bare Mo(110) versus amorphous HfO2 with 6.7 OH per nm², initial uptake of MoF6 with no inhibitor, precursor at 10 Pa / transition-state theory on optB88-vdW//r2SCAN+rVV10 (no better than guessing on published processes) (remark: r2SCAN+rVV10 missed its lab check on sticking probabilities; first steps on ideal surfaces, not a film's selectivity; one patch of a glass that a learned potential made; this approach missed its lab check on selectivity; uptake on HfO2 may be too high; uptake on Mo(110) may be too high) / log10 of the uptake rate ratio of Mo(110) to HfO<sub>2</sub> at 250 °C 0.0 / log10 of the uptake rate ratio of Mo(110) to HfO<sub>2</sub> at 400 °C 0.0 / log10 of the uptake rate ratio of Mo(110) to HfO<sub>2</sub> at 550 °C 0.0